First-principles data

Formula  Space group  System  Theory  E_form [eV per atom]
Sc3Ru4Sn  Im-3m  -  r2SCAN  -0.59
TaCo4Ga3  P4/mmm  -  r2SCAN  -0.26
ThMg₂Bi₂  #164  -  r2SCAN  -0.34
Ti₂₀Ge₉Sb₃  #6  -  r2SCAN  -0.68
PtAuTe4  P-3m1  no spin  r2SCAN+rVV10  -0.23
GaSi₂PO₂N₄  #4  -  r2SCAN  -1.46
YNiBi  #186  -  r2SCAN  -0.72
scheelite-type DyNbO₄  -  -  r2SCAN  -3.48
BaZnCl₂F₂  #36  -  r2SCAN  -2.72
HfSn₃O₈  #65  -  r2SCAN  -2.33
LaSn₃As₄  #166  -  r2SCAN  -0.41
Sc2Zr3Pt3  P63/mcm  -  r2SCAN  -0.97